First-principles data

formula, symmetry, theory, remark, total magnetic moment per atom [μB/atom]
Ca3SnSe4, Pm-3m, r2SCAN+rVV10, -, 0.00
Ag4As2Ba, #166, r²SCAN, -, 0.00
BrCdF5Hg2, #156, r2SCAN+D4, -, 0.00
BiLaSe, #129, rev-vdW-DF2, -, 0.00
InMg2NaS4, #65, r²SCAN, -, 0.00
GaHfTc4, #65, r²SCAN, -, 0.00
SrInAl, Pnma, r²SCAN, -, 0.00
orthorhombic SiP2, Pbam, r²SCAN, -, 0.00
BrSbTe, #62, r2SCAN+rVV10, -, 0.00
fluorite-type strontium chloride, #225, r2SCAN+rVV10, -, 0.00
LuAgZnS3, R3m, r²SCAN, -, 0.00
AuBeF3, #24, r²SCAN, -, 0.00
PrPt, #62, r2SCAN+rVV10, 4f moments left out, 0.00
Li2HfO3 (lithium hafnate), #12, r2SCAN+rVV10, -, 0.00
ordered TlI0.75Br0.25, #229, r2SCAN+rVV10, -, 0.00
BrHOZn, #19, r2SCAN+rVV10, -, 0.00